We ran HSE06 on O_i point defect near the interface of a-HfO2 on a-InGaZn4O7 (on the a-HfO2 side, 1.2 Å from interface 1, bonds: 2 O at charge +2, 2 Hf and 1 Zn at charge -2) (remark: one site in one model; the defect moves or rebonds away from this site; its depth differs with its charge; this method missed its lab check) and found that its defect level (+2/0) above E_V of a-InGaZn4O7 is 1.02 eV, its E_CBM(a-InGaZn4O7) − ε(+2/0) is 1.46 eV, its defect level (+2/0) above E_V of a-HfO2 is 0.76 eV and its E_CBM(a-HfO2) − ε(+2/0) is 4.80 eV.
When Sn on Zn's site with added H near the interface of amorphous Al2O3 on amorphous InGaZn4O7 (0.3 Å into the amorphous InGaZn4O7 from interface 1) is calculated with TASK (remark: one site in one model; the glass itself may hold the carrier; its depth differs with its charge; the same calculation in HSE06 missed its lab check), the defect level (+3/+1) above E_V of a-InGaZn4O7 is 1.37 eV.